Calculated properties

a-Si85N5O10 (at.%, density 2.353 g/cm³) was studied in r2SCAN with HSE06's shift (remark: a learned potential made the glass; this method failed a lab check: refractive index), where its RI at 633 nm equals 3.973.
Within r2SCAN with HSE06's shift, a-(In2O3)0.333(ZnO)0.467(SnO2)0.133(ZrO2)0.067 (remark: a learned potential made the glass) is found to have a RI at 633 nm of 2.122.
Within r2SCAN with HSE06's shift, a-(ZnO)0.71(SnO2)0.29 (remark: a learned potential made the glass) is found to have a RI at 633 nm of 2.090.
Within r2SCAN with HSE06's shift, a-(ZnO)0.788(In2O3)0.133(Al2O3)0.079 (remark: a learned potential made the glass) is found to have a RI at 633 nm of 2.018.
a-(ZnO)0.52(MgO)0.24(SnO2)0.24 was studied in r2SCAN with HSE06's shift (remark: a learned potential made the glass), where its RI at 633 nm equals 1.989.
Within r2SCAN with HSE06's shift, a-(SnO2)0.743(Al2O3)0.15(Ga2O3)0.048(ZnO)0.06 (remark: a learned potential made the glass) is found to have a RI at 633 nm of 1.977.
Within r2SCAN with HSE06's shift, a-(In2O3)0.351(ZnO)0.649 (remark: a learned potential made the glass) is found to have a RI at 633 nm of 2.170.
a-(SiO2)0.683(La2O3)0.183(MgO)0.098(K2O)0.037 was studied in r2SCAN with HSE06's shift (remark: a learned potential made the glass), where its RI at 633 nm equals 1.690.
a-(Ga2O3)0.301(SnO2)0.496(In2O3)0.203 was studied in r2SCAN with HSE06's shift (remark: a learned potential made the glass), where its RI at 633 nm equals 2.018.
a-(In2O3)0.852(GeO2)0.148 was studied in r2SCAN with HSE06's shift (remark: a learned potential made the glass), where its RI at 633 nm equals 2.131.
Within r2SCAN with HSE06's shift, amorphous Zn63In26Sn11 oxide (remark: a learned potential made the glass) is found to have a RI at 633 nm of 2.135.
a-(ZnO)0.76(HfO2)0.198(In2O3)0.042 was studied in r2SCAN with HSE06's shift (remark: a learned potential made the glass), where its RI at 633 nm equals 2.035.